Calculated properties

- C14H4Te12 [P-1], at 3 GPa: rVV10 density of states within about 0.4 eV of the Fermi energy 0.127 states/eV per atom